{"compound": "trigonal Ta2WMoC4 (tantalum tungsten molybdenum carbide)", "space_group": "P3m1", "system": "neutral C vacancy (V(C)) (next to 3 Mo and 3 Ta), 32-atom cell, μ_i = μ_i(pure element)", "method": "DFT-PBEsol", "defect formation energy [eV]": 1.50}
{"compound": "TiSn4S5Se5", "system": "P at the S position (P(S)) (site 1 of 5) in a sheet, sublattice concentration 1/10", "method": "DFT-r2SCAN", "remark": "doubtful", "total spin moment m_s of the cell [Bohr magnetons]": 0.333, "maximum spin magnetic moment on a single atom [Bohr magnetons]": 0.081}
{"compound": "Ti3IrO", "space_group": "I4/mcm", "method": "r²SCAN+rVV10", "D(E) averaged from about 0.4 eV below to about 0.4 eV above E_F [states/eV per atom]": 0.702}
{"compound": "hexagonal TaNb4V2N7 (tantalum niobium vanadium nitride)", "space_group": "P-6m2", "method": "DFT-PBEsol", "single-crystal elastic constant C33 [GPa]": 830.8, "single-crystal elastic constant C44 [GPa]": 234.9, "Poisson's ratio from the Hill-averaged bulk and shear moduli": 0.221}
{"compound": "orthorhombic intermetallic CaYRhGa(010) surface", "space_group": "Amm2", "system": "d_slab = 4.0 Å", "method": "HSE12s", "calculated electronic band gap [eV]": 0.00}
{"compound": "cubic strontium fluorotitanate (SrTiF6)", "space_group": "Fm-3m", "method": "DFT-r2SCAN", "calculated E_g (direct) [eV]": 5.486}
{"compound": "tetragonal intermetallic MoNi8(100) surface", "space_group": "I4/mmm", "system": "d_slab = 7.4 Å", "method": "DFT-r2SCAN", "D(E) averaged from about 0.2 eV below to about 0.2 eV above E_F [states/eV per atom]": 0.939, "near-E_F spin polarization [%]": -56.74, "maximum spin magnetic moment on a single atom [Bohr magnetons]": 0.873}
{"compound": "cubic diamond (carbon)", "system": "(111) surface, slab thickness 8.2 Å, H-passivated", "method": "SCAN", "ionization energy [eV]": 3.78}
{"compound": "orthorhombic NaTl3Br4 (sodium thallium bromide)", "space_group": "Cmmm", "method": "DFT-PBEsol", "Hill shear modulus [GPa]": 7.90, "Hill-averaged Young's modulus [GPa]": 21.02, "Poisson's ratio from the Hill-averaged bulk and shear moduli": 0.330}
{"compound": "monoclinic TeSe2", "space_group": "C2", "system": "two-dimensional crystal, thickness of 3 layers", "method": "r²SCAN+D3(BJ)+SOC", "ionization energy [eV]": 5.18}
{"compound": "Mg3BN3", "space_group": "P63/mmc", "system": "Au substituting for B, 1 in 6", "method": "optB88-vdW", "calculated maximum gap around the Fermi energy [eV]": 1.246, "calculated HOMO-LUMO gap [eV]": 0.202}
{"compound": "trigonal PbZnS2 (lead zinc sulfide)", "space_group": "P3m1", "method": "DD-r²SCANH", "calculated maximum gap around the Fermi energy [eV]": 1.047, "calculated HOMO-LUMO gap [eV]": 1.047}
{"compound": "tetragonal NaAgIn2Te4 (sodium silver indium telluride)", "space_group": "I-4", "system": "Zn at the Ag position (Zn(Ag)), sublattice concentration 1/4", "method": "PET-OMAD-S (machine-learned potential)", "substitution energy E_sub [eV]": -0.27}
{"compound": "Fe5Co3Pd2", "space_group": "P4/mmm", "system": "(101) surface, 10.8 Å film", "method": "DFT-PBEsol", "E_vac − E_F [eV]": 4.30}
{"compound": "orthorhombic Ba3Mn2S6 (barium manganese sulfide)", "space_group": "Fmmm", "system": "Cs at the Ba position (Cs(Ba)) (8-fold site), sublattice concentration 1/9", "method": "DFT-HSE06", "total spin moment m_s of the cell [Bohr magnetons]": 23.76, "maximum spin magnetic moment on a single atom [Bohr magnetons]": 3.903}
{"compound": "orthorhombic La4GeTe3", "space_group": "Cmmm", "system": "Al at the Ge position (Al(Ge)), sublattice concentration 1/4", "method": "rMS-RPBEl", "remark": "doubtful: it includes the strain energy of another functional's geometry", "substitution energy E_sub [eV]": 1.82}
{"compound": "La4Sb3Bi", "space_group": "I4/mmm", "method": "DFT-HSE06", "remark": "doubtful: the average over energy may be far from the value at the Fermi level itself, and can even change the other way", "D(E) averaged from about 0.4 eV below to about 0.4 eV above E_F [states/eV per atom]": 0.092}
{"compound": "monoclinic Mg2CdZnSe4 (magnesium cadmium zinc selenide)", "space_group": "Cm", "system": "neutral Se vacancy (V(Se)) (next to 1 Cd, 2 Mg and 1 Zn), supercell size: 32 atoms", "method": "evGW0@r²SCAN", "calculated maximum gap around the Fermi energy [eV]": 2.510, "calculated HOMO-LUMO gap [eV]": 2.510}
{"compound": "tetragonal intermetallic Pd8Au", "space_group": "I4/mmm", "system": "neutral Pd vacancy (V(Pd)) (next to 2 Au and 10 Pd), supercell size: 27 atoms", "method": "DFT-HSE06", "D(E) averaged from about 0.4 eV below to about 0.4 eV above E_F [states/eV per atom]": 1.140}
{"compound": "orthorhombic AgCd2AlS4 (silver cadmium aluminum sulfide)", "space_group": "Ama2", "method": "DFT-PBEsol", "heat of formation [eV atom⁻¹]": -0.63}
{"compound": "trigonal MgPbSnSe3 (magnesium lead tin selenide)", "space_group": "P3m1", "method": "DD-RSH-CAM", "calculated maximum gap around the Fermi energy [eV]": 0.523, "calculated HOMO-LUMO gap [eV]": 0.523}
{"compound": "orthorhombic Cs2As3 (cesium arsenide)", "space_group": "Fmmm", "system": "Sn at the As position (Sn(As)) (site 2 of 2), sublattice concentration 1/18", "method": "DFT-r2SCAN", "total spin moment m_s of the cell [Bohr magnetons]": 1, "maximum spin magnetic moment on a single atom [Bohr magnetons]": 0.144}
{"compound": "rhombohedral ScAgSe2 (scandium silver selenide)", "space_group": "R3m", "system": "S at the Se position (S(Se)) (6-fold site), sublattice concentration 1/14", "method": "DFT-PBEsol", "substitution energy E_sub [eV]": -0.34}
{"compound": "tetragonal CdZnS2 (cadmium zinc sulfide)", "space_group": "I-42d", "system": "(110) surface, d_slab = 7.9 Å", "method": "HSE12s", "ionization energy [eV]": 6.78}
{"compound": "monoclinic HfNb2TiO8 (hafnium niobium titanium oxide)", "space_group": "Pm", "system": "N at the O position (N(O)) (site 4 of 8), sublattice concentration 1/16", "method": "HISS", "D(E) averaged from about 0.4 eV below to about 0.4 eV above E_F [states/eV per atom]": 0.119}
{"compound": "tetragonal intermetallic Nb2Pt9Au", "space_group": "P4/mmm", "method": "optPBE-vdW", "D(E) averaged from about 0.4 eV below to about 0.4 eV above E_F [states/eV per atom]": 0.530}
{"compound": "ErCuAl", "space_group": "P-62m", "method": "DFT-HSE06", "calculated electronic band gap [eV]": 0.00}
{"compound": "monoclinic PdNi7Ge2Si6", "space_group": "Pm", "system": "neutral Ni vacancy (V(Ni)) (next to 2 Ni, 2 Pd and 6 Si), supercell size: 32 atoms", "method": "r²SCAN+rVV10", "D(E) averaged from about 0.4 eV below to about 0.4 eV above E_F [states/eV per atom]": 0.289}
{"compound": "orthorhombic intermetallic V2Pt(001) surface", "space_group": "Fmmm", "system": "d_slab = 11.7 Å", "method": "MGGAC", "D(E) averaged from about 0.2 eV below to about 0.2 eV above E_F [states/eV per atom]": 1.333}
{"compound": "tetragonal intermetallic PdZn3", "space_group": "I4/mmm", "method": "DFT-r2SCAN", "D(E) averaged from about 0.2 eV below to about 0.2 eV above E_F [states/eV per atom]": 0.297}
{"compound": "rhombohedral Hf3C2 (hafnium carbide)", "space_group": "R-3m", "system": "(11-20) surface, d_slab = 9.8 Å", "method": "DFT-HSE06", "E_vac − E_F [eV]": 3.23}
{"compound": "tetragonal intermetallic Ba2Sr2Cu", "space_group": "P4/mmm", "system": "Au at the Cu position (Au(Cu)), 25% Au doping", "method": "DFT-r2SCAN", "lattice parameter a [Å]": 6.282, "lattice parameter c [Å]": 6.413, "doped-site bond distance d_avg, averaged over the 6 nearest neighbours [Å]": 3.175, "relative variation of the volume per atom [%]": 0.434}